First-principles data

reaction [SiO2F(OH)]²⁻ + HF ⇌ [SiO2F2]²⁻ + H2O in aqueous solution
functional: LC-ωPBE-D3(BJ)/SMD//B3LYP-D4 with no outer waters
remark: not checked against measurements, and ωB97M-V/SMD's mean absolute error on binding constants is 8.1 log units
decadic logarithm of Keq at 25 °C: 9.2

nickel monosilicide (Pnma, orthorhombic), lithium-on-silicon substitution
functional: r²SCAN
remark: not checked against measurements
dissolution energy of Li with elemental bulk Li and Si as reference states: 0.41 eV

bare, unpassivated (001) surface of the C54 polymorph of TiSi2, surface Ti atom (bonded to 8 Si, and to Cl of the adsorbate; level with the adsorbate-free surface's top heavy atom) beside intact adsorbed HCl, adsorbed at a surface density of 0.64 × 10¹⁴ per cm²
functional: r²SCAN ΔSCF on r²SCAN+rVV10 geometries
remark: its lab check passed, but had no case like this; the thin slab distorts; the surface is metastable, as it has a lower form; its calibration, in a metal, may not carry over; at best metastable, as a reacted form is lower
Fermi-referenced Ti 2p3/2 XPS binding energy calibrated to a single measured peak: 453.88 eV

Mo (Im-3m), Ar trapped at a vacancy, Ar next to 14 Mo
functional: r²SCAN
shortest argon-molybdenum distance: 2.78 Å
Ar–vacancy distance (vacancy on the nearest ideal Mo site): 0.00 Å

bare Ru(0001), reaction RuO4 → RuO3* + O* at a full inhibitor layer of aniline (bound by aniline → C6H6N* + ½ H2; 1.9 per nm²), 1.57 nm² cell, gas at 10 Pa
functional: transition-state theory on optB88-vdW//r²SCAN+rVV10
remark: not checked against measurements; an upper limit; with estimated vibrations
base-10 logarithm of the per-site net rate in s⁻¹ at 150 °C, assuming no competing reactions: 4.3
base-10 logarithm of the per-site net rate in s⁻¹ at 250 °C, assuming no competing reactions: 4.3
base-10 logarithm of the per-site net rate in s⁻¹ at 350 °C, assuming no competing reactions: 4.2

α-cristobalite SiO2 (101) with silanol number αOH = 4.9 nm⁻² (single silanols), Hf atom (in C2H8AlHfO3; bonded to 3 O, and to 2 O of the surface) of the adsorbed product of the step Hf-O-H* + AlMe3 → Hf-O-AlMe2* + CH4 (earlier: HfCl4 binds at O-H and loses Cl as HCl, then H2O replaces the grafted group's Cl with OH, releasing HCl (three times)), adsorbed at a surface density of 0.61 × 10¹⁴ per cm²
functional: HSE06 ΔSCF on r²SCAN+rVV10 geometries
remark: its lab check passed, but had no case like this; its calibration, in a metal, may not carry over; the product may have lower forms; less sure for a transition metal in a compound
BE(Hf 4f7/2) relative to E_vac of the surface prior to adsorption (single-line experimental calibration): 22.94 eV

a single Rh adatom at an A step (with a square microfacet), with Mg in every second site of its edge, of Rh(111)
functional: RPBE
remark: the adatom is metastable, as it's lower once it enters or rearranges the surface; the added element's arrangement is assumed
energy at the lower step edge relative to the terrace: -0.995 eV

polar orthorhombic (Pca21) HfO2 with Gd on 3.12% of the cation sites and Ta on 3.12% of the cation sites, stress-free, Hf30GdTaO64 SQS supercell, one configuration
functional: DFT-LDA
remark: not checked against measurements
Hill bulk modulus, BH: 235 GPa
arithmetic mean of the Voigt and Reuss shear moduli: 118 GPa

gas-phase ion-pair formation e⁻ + SnMe2(vinyl) → SnMe(vinyl)⁺ + CH3⁻ + e⁻
functional: CCSD(T)//ωB97X-D3(BJ)
remark: not checked against measurements
thermodynamic energy threshold E_thr at 0 K: 9.32 eV

a free-standing (001) film of 6 cation layers cut from θ (C2/m) Al2O3, indexed on a 11.8 × 2.9 × 5.6 Å cell, at +2% biaxial strain, bare
functional: r²SCAN+rVV10
remark: not checked against measurements
average Bader charge on the cations of cation plane 1, counting inwards from the surface (mean of the two sides): 2.48 e
average Bader charge on the cations of cation plane 2, counting inwards from the surface (mean of the two sides): 2.50 e
average Bader charge on the cations of cation plane 3, counting inwards from the surface (mean of the two sides): 2.51 e

gas-phase reaction Bi(OtBu)3 + NH3 → Bi(NH2)(OtBu)2 + tBuOH
functional: ωB97M(2)//PBE0-D3(BJ)
remark: not checked against measurements; the barrier from the reactants' complex may be much higher
one-step activation enthalpy at 298 K relative to the separated reactants: 67.8 kJ mol⁻¹

interstitial O in amorphous Ga-Zn oxide (Ga:Zn = 1:5), at a site where it rests at charge 0 as a peroxide ion, with O bonded to Ga at 1.93 Å, Zn at 2.03 Å, Zn at 2.18 Å, and O bonded to Zn at 2.07 Å, Ga at 2.25 Å
functional: HSE
remark: a learned potential made the glass; not checked against measurements, and a related check on crystals missed; a single hole may be bound too weakly; one site in one model
effective Hubbard correlation energy U of the defect: -0.23 eV

InGaZnO4 (amorphous, quench rate = 3 K/ps), Zn atom (bonded to 4 O; 2.95 Å from the defect) at an O vacancy holding one H (charge +1; as H on metal; the missing O was bonded to 1 In, 1 Ga and 2 Zn; nearest metals Zn at 1.8 Å, In at 2.2 Å, Zn at 2.3 Å, Zn at 3.0 Å and Ga at 3.1 Å)
functional: r²SCAN
remark: not checked against measurements; a learned potential made the glass; without the cell's charged background, about 0.2 eV higher per unit of positive charge; with the core hole its sign may differ
initial-state ΔBE(Zn 1s) vs. the Zn mean in the defect-free film: 0.21 eV
initial-state chemical shift of the Zn 1s XPS binding energy from the same atom's defect-free value: 0.00 eV

clean copper (111) surface, benzoic acid adsorbed, supercell area of 0.88 nm²
functional: rev-vdW-DF2//r²SCAN+rVV10
remark: this method missed its lab check on desorption
molecular adsorption energy (negative if bound): -0.67 eV

single V atom on defective monolayer h-BN (free-standing, single N vacancy), at the energy maximum along the penetration reaction coordinate
functional: r²SCAN+rVV10
remark: the top is a crossing of two electronic states
distortion energy of the sheet: 5.81 eV

amorphous phase of In-Ga-Zn-O with 2:3:1 cation stoichiometry, Ga atom (neighbours O at 1.81, 1.87 and 1.87 Å; H at 1.60 Å; nearest metal Zn at 3.04 Å; 1.6 Å from the defect) at an O vacancy holding two H (charge +2; as one H on metal and a hydroxyl; the missing O was bonded to 2 In, 1 Ga and 1 Zn; nearest metals Ga at 1.8 Å, In at 2.2 Å, Zn at 2.5 Å, In at 2.5 Å and In at 3.6 Å)
functional: LAK on r²SCAN geometries
remark: such values missed their lab check; a learned potential made the glass
gallium-71 quadrupolar coupling C_Q: 14.2 MHz
ηQ: 0.81